Within PBE0, the (Hf_Al–Zr_Al) defect complex in w-AlN is found to have a transition level ε(2+/+) measured from the VBM of 3.91 eV, a transition level ε(+/0) measured from the VBM of 4.58 eV and a transition level ε(0/-) measured from the VBM of 5.32 eV.
Ge vacancy in half-Heusler TiPtGe [F-43m] was studied in r²SCAN with HSE06 band edges (remark: further charges may be stable), where its transition level ε(+/0) measured from the VBM equals 0.55 eV, its transition level ε(+/0) measured down from the CBM equals 1.07 eV, its transition level ε(0/-) measured from the VBM equals 0.60 eV, its transition level ε(0/-) measured down from the CBM equals 1.03 eV, its transition level ε(-/2-) measured from the VBM equals 0.93 eV and its transition level ε(-/2-) measured down from the CBM equals 0.69 eV.
Within HSE06, N on C's site next to a vacancy of Si in 4H-SiC [P63mc] (remark: N_C–v_Si can rearrange into a lower defect) is found to have a transition level ε(2-/3-) measured from the VBM of 2.70 eV and a transition level ε(2-/3-) measured down from the CBM of 0.44 eV.
The (Al_Ga–v_Ga) defect complex in monoclinic InGaZnO₄ [P2/m] (ordered arrangement of the alloy atoms) was studied in HSE06 (remark: the host may rearrange around Al_Ga–v_Ga(0); Al_Ga–v_Ga can rearrange into a lower defect), where its transition level ε(0/2-) measured from the VBM equals 1.63 eV and its transition level ε(0/2-) measured down from the CBM equals 1.35 eV.
Within r²SCAN with HSE06 band edges, Pr on Ca's site in CaMgSe2 [R-3m] (remark: further charges may be stable; 4f levels left out) is found to have a transition level ε(+/0) measured from the VBM of 2.77 eV and a transition level ε(+/0) measured down from the CBM of 0.60 eV.
Within r²SCAN with HSE06 band edges, Sb_Te in monoclinic Cu₁₀Te₄S₁₃ [Cm] (Wyck. 2a, frac. coords. 0.21 0 0.53) is found to have a transition level ε(0/-) measured from the VBM of 0.07 eV and a transition level ε(0/-) measured down from the CBM of 1.18 eV.
Within HSE06, v_Ba in orthorhombic BaB₂Se₄ [Cccm] is found to have a transition level ε(0/2-) measured from the VBM of 0.75 eV and a transition level ε(0/2-) measured down from the CBM of 1.79 eV.
The (C_Si–Zn_Si) defect complex in diamond cubic Si was studied in HSE06, where its transition level ε(0/-) measured from the VBM equals 0.36 eV, its transition level ε(0/-) measured down from the CBM equals 0.79 eV, its transition level ε(-/2-) measured from the VBM equals 0.65 eV and its transition level ε(-/2-) measured down from the CBM equals 0.49 eV.
Te on Bi's site in Bi2Te3 [C2/m] (site 4i at 0.23 0 0.69) was studied in HSE06, where its transition level ε(+/0) measured from the VBM equals 0.54 eV and its transition level ε(+/0) measured down from the CBM equals 0.00 eV.
Zn_Sr in orthorhombic Sr₂ZnP₂ [Ibam] was studied in r²SCAN+rVV10 with HSE06 band edges (remark: further charges may be stable), where its transition level ε(0/2-) measured from the VBM equals 0.89 eV and its transition level ε(0/2-) measured down from the CBM equals 0.51 eV.
The (Si_La–Zr_La) defect complex in hexagonal La₂O₃ [P-3m1] was studied in HSE06 (remark: the host may rearrange around Si_La–Zr_La(0)), where its transition level ε(2+/0) measured from the VBM equals 4.45 eV and its transition level ε(2+/0) measured down from the CBM equals 0.86 eV.
Cr on V's site in tetragonal scheelite BiVO4 [I41/a] was studied in HSE06 (remark: further charges may be stable), where its transition level ε(+/-) measured from the VBM equals 1.61 eV and its transition level ε(+/-) measured down from the CBM equals 1.68 eV.